Simulation summary

- Sb2Se3, sheet: r2SCAN computed band gap 1.0 eV
- tetragonal Ag₆Cr₂O₈BrCl (P4mm, no. 99): LDA a-axis lattice constant 7.162 Å, lattice constant c 5.207 Å, mass density 6.183 g cm⁻³, mean nearest-neighbour distance 1.996 Å, shortest Br–X distance (X in the first shell) 2.513 Å, maximum first-shell Br–neighbour separation r_max 2.701 Å
- rhombohedral Mg₂SbI (R3m, no. 160): vdW-DF2 lowest optical-branch frequency at the BZ center (negative for an imaginary mode) 18.45 cm⁻¹
- monoclinic AuZn₂SbO₄ (P2/m, no. 10): r2SCAN computed smallest valence-to-conduction band gap at the same k-point 0.370 eV
- rhombohedral CoSnS₃ (R3c, no. 161), spin-restricted: PBE mean atomic volume 18 Å3/atom
- orthorhombic disilver sulfide (Cmcm, no. 63), under biaxial strain of +1.2% in the (100) plane: PBEsol lowest optical-branch frequency at the BZ center (negative for an imaginary mode) 25.12 cm⁻¹
- cubic Ge₃Sn (Fm3̄m, no. 225), constrained to the Ni₃Sn lattice: PW91 computed band gap 0.0 eV
- hexagonal RuPBr (P6̄m2, no. 187), P = 1.5 GPa: rVV10 relative change in volume ΔV/V_0 -7.040 %
- monoclinic SrAg₄CdO₄ (C2, no. 5): r2SCAN+rVV10 orientationally averaged effective hole mass (harmonic average) 1.476 m₀
- hexagonal Zr₃C₂ (P6₃/mmc, no. 194): PET-MAD-S 1.6 (machine-learned potential) mean atomic volume 16 Å3/atom
- orthorhombic Ti₃GeO₈ (Cmmm, no. 65), under biaxial strain of +2.4% in the (010) plane: MACE-MPA-0 (machine-learned potential) E(ε) − E(0) 19.31 meV atom⁻¹, average in-plane stress (σ_xx + σ_yy)/2 (tensile > 0) 11.77 GPa
- rhombohedral Li₂SnWO₆ (R3, no. 146): mBJ effective mass of electrons 0.86 m₀
- rhombohedral AuFeC₂O₆ (R3̄, no. 148): MACE-MPA-0 (machine-learned potential) (remark: not the ground state; doubtful: it relaxed to a cell whose proportions differ from the given one's by over 8%; without LO-TO splitting) maximum zone-center phonon frequency (no LO-TO splitting) 1282 cm⁻¹
- hexagonal Co₆TiSiGe₅ (P6mm, no. 183), ε_[0001] = +0.75%, uniaxial: PBEsol magnetic moment per atom 0.0 Bohr magnetons per atom
- trigonal NbCrCN (P3m1, no. 156): PBE elastic constant C13 159.3 GPa, elastic constant C33 763.4 GPa, elastic constant C44 213.8 GPa, ν_H 0.235, polycrystalline longitudinal sound velocity 8.978 km s⁻¹, S-wave velocity of the polycrystalline material 5.281 km s⁻¹
- trigonal MgSn₂Zn₃Se₆ (P31m, no. 157): LDA computed band gap 0.2 eV